Simulation summary

Calculations on the Co(0001)/In2O3(110) (bixbyite type) interface with r2SCAN+rVV10 yield a spacing of 1.53 Å. Calculations on largely disordered NiTi on amorphous HfSiO4 with r2SCAN with HSE06 band edges (remark: a learned potential made the glass; doubtful) yield a hole barrier of 4.604 eV. With r2SCAN+rVV10, we obtain for a MgO(100) (Fm-3m)/IrO2(110) (P42/mnm) stack (remark: this method missed its lab check) a static permittivity of the film's bulk crystal along the normal of 9.38 and an electronic permittivity of the film's bulk crystal along the normal of 3.01. With r2SCAN+rVV10 with HSE06 band edges, we obtain for Mo(100) (Im-3m) on top of Lu2O3(100) (Ia-3) (remark: this method failed a lab check: a barrier's change between two metals on one substrate) an electron barrier of 1.45 eV and a hole barrier of 4.26 eV. With HSE06 + spin-orbit coupling, we obtain for the In0.125Ga0.875As0.5P0.5–In0.1875Al0.8125As0.5625P0.4375 heterointerface on GaAs(001) an electron barrier from the first layer into the second of -0.063 eV, a hole barrier from the first layer into the second of 0.448 eV, a calculated first layer's gap of 1.608 eV and a calculated second layer's gap of 1.993 eV. With r2SCAN+rVV10, we obtain for a TaNi2(001) (I4/mmm)/CuPN2(101) (I-42d) stack (remark: this method failed a lab check: work of separation) a work of separation of 3.47 J/m². With r2SCAN+rVV10 with HSE06 band edges, we obtain for a MoO3/HfNBr heterobilayer (remark: unreliable, as it has next to no gap) an electron barrier from the lower sheet into the upper of -2.098 eV. Calculations on a CdSnP2(110) (I-42d)/ZnSe(110) (F-43m) stack with hybrid DFT (HSE06) (remark: not checked against measurements) yield a valence offset (film less substrate) of 0.61 eV and a conduction offset (film less substrate) of -0.54 eV.